Task: estimate the r2SCAN+rVV10 result for CuCd₂InSe₄ (No. 121).
Answer: volume 26.2 A^3/atom